Within r²SCAN+rVV10, NiPd2Sc3 [P-3m1] is found to have a mean atomic volume of 17.0 Å³/atom. Within MACE-MPA-0 (machine-learned potential), ordered Ga0.2Al0.8P0.4Sb0.4As0.2 [C2] is found to have a mean atomic volume of 24.5 Å³/atom. Hafnium-site yttrium (YHf) (next to 12 Fe, 3 Hf and 1 Ta) in Fe8Hf2TaZr [P3m1] (x_Y = 25%) was studied in rVV10, where its near-Fermi-level density of states (DOS, window half-width ≈ 0.4 eV) equals 1.027 states/eV per atom, its degree of spin polarisation around E_F equals -9.40 %, its total spin moment m_s of the cell equals 24.17 μB and its largest atomic spin magnetic moment equals 1.877 μB. AgBa2O4 [I4/mmm] was studied in PBEsol (remark: without LO-TO splitting), where its highest optical phonon frequency at Γ equals 552 cm^-1. Au2GeSb [R-3m] was studied in SevenNet-0 (machine-learned potential) (remark: doubtful: it relaxed to a cell whose proportions differ from the given one's by over 8%), where its lowest zone-center optical phonon frequency (negative if imaginary) equals 64.32 cm^-1. Within r2SCAN, Nb substituting for Sc in Sc2Hf2Co3 [R-3m] (1 in 8) is found to have an a-axis lattice constant of 4.386 Å, a cell length c of 21.13 Å, an avg. dopant–NN distance (7 neighbors) of 2.601 Å and a ΔV_atom/V_atom of -0.413 %. Within r²SCAN+rVV10, V5RuSi2 [P-4m2] is found to have a near-Fermi-level density of states (DOS, window half-width ≈ 0.4 eV) of 0.546 states/eV per atom. Within HSE06+D3(BJ), TaSn2S3TeSe2 [Cm] (remark: doubtful: it includes the strain energy of another functional's geometry) is found to have a heat of formation of -0.56 eV per atom.